First-principles data

Compound, Theory, Remark, Result
vanadium monoboride/6H-SiC(0001̄) Schottky contact, r²SCAN with HSE06 band edges, this method failed its lab check, Schottky barrier Φn 0.86 eV; Schottky barrier Φp 2.04 eV
Nb₆C₅/Ga₂AsSb(110) Schottky contact, r²SCAN with HSE06 band edges, this method failed its lab check, Schottky barrier Φn 0.01 eV; Schottky barrier Φp 0.40 eV
cubic Nb₃Te(110)/cubic indium oxide (110) Schottky contact, r²SCAN+rVV10 with HSE06 band edges, this method failed a lab check: a barrier's change between two metals on one substrate, Schottky barrier Φn -0.61 eV; Schottky barrier Φp 3.22 eV
hexagonal niobium nitride (101̄0)/rhombohedral NaInSe₂(101̄4) Schottky contact, r²SCAN+rVV10 with HSE06 band edges, this method failed a lab check: a barrier's change between two metals on one substrate, Schottky barrier Φn 1.17 eV; Schottky barrier Φp 0.61 eV
cubic PtSn₂(110)/tetragonal HgCdTe₂(100) [zincblende (110)] Schottky contact, r²SCAN+rVV10 with HSE06 band edges, this method failed a lab check: a barrier's change between two metals on one substrate, Schottky barrier Φn -0.09 eV; Schottky barrier Φp 0.52 eV
1L-MoSSe (S side down)/cobalt(101̄0) interface, r²SCAN+rVV10 with HSE06 band edges, "this method failed a lab check: a barrier's change between two contacts, against spectra", Schottky barrier Φn 0.564 eV; Schottky barrier Φp 1.383 eV
Mo₃Ga/zinc sulfide (110) Schottky contact, r²SCAN with HSE06 band edges, this method failed its lab check, Schottky barrier Φn 1.23 eV; Schottky barrier Φp 2.13 eV
cubic triiron silicide (110)/cubic aluminum arsenide (110) Schottky contact, r²SCAN+rVV10 with HSE06 band edges, this method failed a lab check: a barrier's change between two metals on one substrate, Schottky barrier Φn 0.47 eV; Schottky barrier Φp 1.51 eV
"PtSi on Si(001), with segregated Au", r²SCAN with HSE06 band edges, this method failed its lab check, Schottky barrier Φn 0.80 eV; Schottky barrier Φp 0.32 eV
Pt(111) on BN(0001) (layered boron nitride structure), r²SCAN+rVV10 with HSE06 band edges, -, Schottky barrier Φn 4.09 eV
cubic CoGa(111)/hexagonal cadmium sulfide (101̄0) Schottky contact, r²SCAN+rVV10 with HSE06 band edges, this method failed a lab check: a barrier's change between two metals on one substrate, Schottky barrier Φn 0.45 eV; Schottky barrier Φp 1.74 eV
Sn(100) on Si3N4(0001) (β-silicon nitride structure), r²SCAN+rVV10 with HSE06 band edges, -, Schottky barrier Φn 3.79 eV
amorphous Si0.8Nb0.2O2.1 on 4H-SiC, r²SCAN with hybrid band edges, a learned potential made the glass; this method failed a lab check: barrier for electrons, barrier height for electrons going from the semiconductor to the insulator 1.278 eV
Ti4P3 on c-BN(001), r²SCAN with HSE06 band edges, this method failed its lab check, Schottky barrier Φn 3.54 eV; Schottky barrier Φp 2.24 eV
tetragonal niobium arsenide (001)/rhombohedral lithium tantalate (112̄0) Schottky contact, r²SCAN+rVV10 with HSE06 band edges, this method failed a lab check: a barrier's change between two metals on one substrate, Schottky barrier Φn 1.04 eV; Schottky barrier Φp 4.20 eV
cubic niobium carbide (100)/tetragonal copper gallium diselenide (110) Schottky contact, r²SCAN+rVV10 with HSE06 band edges, this method failed a lab check: a barrier's change between two metals on one substrate, Schottky barrier Φn 0.73 eV; Schottky barrier Φp 0.63 eV